{"compound": "cubic Li2S(110)/orthorhombic BaMgF4(010)", "method": "r2SCAN+rVV10", "interfacial work of separation [J m-2]": 0.932, "shortest film–substrate distance [angstrom]": 1.91, "interface dipole barrier [eV]": 1.27}